| Crystal | Case | Theory | Remark | ¹⁷O QCC (C_Q) [MHz] |
|---|---|---|---|---|
| amorphous InGaZnO4 with a low mass density of 4.75 g cm⁻³ | O atom (bonded to 1 In and 2 Ga at 1.86 to 2.23 Å), pristine structure from quench run 2 | HSE06 on r²SCAN geometries | such values missed their lab check; a learned potential made the glass | 4.29 |